DFT results

At the transition-state theory on optB88-vdW//r²SCAN+rVV10 level, the reaction [C4H9O3P]H* + Hf(OtBu)4 → [C4H9O3P]Hf(OtBu)3* + tBuOH (Hf(OtBu)4 = tetrakis(tert-butoxo)hafnium) at a full inhibitor layer of butylphosphonic acid (bound by BuPO3H2 + OH* → PC4H10O3* + H2O; 3.4 per nm²), less one molecule per cell, on amorphous SiO2 with 4.1 OH per nm² (1.45 nm² cell, gas at 10 Pa) (remark: not checked against measurements; a chelated product may be lower; an upper limit; one patch of a glass that a learned potential made; the slab has a lower form; with estimated vibrations) shows a log10(r_net / s⁻¹) per site at 150 °C, competing reactions neglected of 4.1, a log10(r_net / s⁻¹) per site at 250 °C, competing reactions neglected of 4.0 and a log10(r_net / s⁻¹) per site at 350 °C, competing reactions neglected of 4.0.